Simulation summary

Within PBE0-D3(BJ)//ωB97X-D3(BJ), the gas-phase dissociation SnH3Me → SnH3 + CH3 (remark: not checked against measurements) is found to have a bond dissociation energy at 0 K of 2.84 eV.